First-principles data

Task: estimate the HSE06+D3 result for triclinic C$_6$H$_4$FNO$_2$ (#2) (at 1.5 GPa).
Answer: average volume per atom 9.4 Å3/atom